Calculations on the chalcopyrite silver aluminum ditelluride(102) surface with r²SCAN yield an E<sub>surf</sub> of 0.37 J m⁻².
Calculations on the Sr<sub>2</sub>SiS<sub>4</sub>(011) surface (P2<sub>1</sub>/m) with r²SCAN yield an E<sub>surf</sub> of 0.33 J m⁻².
Calculations on the Ba<sub>5</sub>Nb<sub>4</sub>O<sub>15</sub>(0001) surface (P-3m1) with r²SCAN yield an E<sub>surf</sub> of 0.66 J m⁻².
With r2SCAN+rVV10, we obtain for the Sc<sub>2</sub>GeS(001) surface (I4<sub>1</sub>/amd) an E<sub>surf</sub> of 0.98 J m⁻².
Calculations on the Ag<sub>7</sub>ZnCr<sub>8</sub>Hf<sub>8</sub>S<sub>32</sub>(001) surface (Fmm2) with r²SCAN yield an E<sub>surf</sub> of 0.62 J m⁻².
Calculations on the (201) surface of BaCu3Al2 (Cmmm) with r²SCAN yield an E<sub>surf</sub> of 0.79 J m⁻².
Calculations on DyPt2In(10-13) (P6_3/mmc) with r²SCAN yield an E<sub>surf</sub> of 1.29 J m⁻².
With r²SCAN, we obtain for the (331) surface of TiW3 (Fm-3m) an E<sub>surf</sub> of 3.25 J m⁻².
Calculations on the AsTeS<sub>2</sub>(010) surface (P1) with r²SCAN yield an E<sub>surf</sub> of 0.04 J m⁻².
With r²SCAN, we obtain for the (101) face of scheelite-type strontium molybdate(VI) (I4<sub>1</sub>/a) an E<sub>surf</sub> of 0.65 J m⁻².
With r²SCAN, we obtain for the Sm<sub>2</sub>(CN<sub>2</sub>)<sub>3</sub>(100) surface (C2/m) an E<sub>surf</sub> of 0.48 J m⁻².
Calculations on the CaMn<sub>2</sub>P<sub>2</sub>(001) surface (I4/mmm) with r²SCAN yield an E<sub>surf</sub> of 0.64 J m⁻².
Calculations on the Er<sub>5</sub>Sc<sub>2</sub>Pd<sub>2</sub>Te<sub>2</sub>(010) surface (Imm2) with r²SCAN yield an E<sub>surf</sub> of 0.91 J m⁻².
Calculations on the Cu<sub>3</sub>Sn(0001) surface (P6<sub>3</sub>/mmc) with r²SCAN yield an E<sub>surf</sub> of 1.03 J m⁻².
With r²SCAN, we obtain for the WAl(331) surface (Fd-3m) an E<sub>surf</sub> of 2.38 J m⁻².
With r²SCAN, we obtain for the Zr<sub>2</sub>BN(10-17) surface (R-3m) an E<sub>surf</sub> of 2.18 J m⁻².